third transition state (TS3) in the mechanism by which HF breaks the Ga–P bond of Ga(OH)2(H2O)-PH2 (a cluster representing GaP) in water, 2 further explicit waters, etchant at 1 mol/L, a path on which the metal first binds the new group; at this point: Ga-P breaks; B3LYP-D4/C-PCM; Ga-P bond distance (bond to the leaving group) 3.126 Å; magnitude of the unstable-mode frequency 47 cm^-1
the first intermediate in the aqueous cleavage of the Ga-P bond of Ga(OH)2(H2O)-PH2 (a cluster model of GaP) by HBr, 3 further explicit waters, etchant at 1 mol/L, its parts already together, a path on which the metal first binds the new group; at this point: with the bond whole and a new group other than water on the metal; B3LYP-D4/C-PCM; Ga-P bond distance (bond to the leaving group) 2.333 Å; new-bond length d(Ga–Br) 2.399 Å; new bond–leaving group bond angle 116 °
second transition state in the aqueous cleavage of the Ga-P bond of Ga(OH)2(H2O)-PH2 (a cluster model of GaP) by acid hydrolysis with H3O⁺, no further explicit waters, etchant at 1 mol/L, hydrolysis; at this point: Ga-P breaks; B3LYP-D4/C-PCM; Ga-P bond distance (bond to the leaving group) 3.566 Å; magnitude of the unstable-mode frequency 79 cm^-1
1st TS of Ga-P scission in GaP wet etching (etchant HCl, water solvent, cluster model GaCl2(H2O)-PH2), 3 further explicit waters, etchant at 1 mol/L, its parts already together, a path on which the metal first binds the new group; at this point: H transfer; B3LYP-D4/C-PCM; Ga-P bond distance (bond to the leaving group) 2.350 Å; magnitude of the unstable-mode frequency 1088 cm^-1